MS-B86bl predicts that CuMoV2 in P4/mmm, #123 (remark: doubtful: it includes the strain energy of another functional's geometry) has a formation energy of 0.04 eV per atom.

PET-MAD-S 1.6 (machine-learned potential) predicts that AlInSc2N4 in C2/m, #12 (-2.4% strain along [100], no Poisson relaxation) (remark: without LO-TO splitting) has a highest zone-center phonon of 703 cm⁻¹.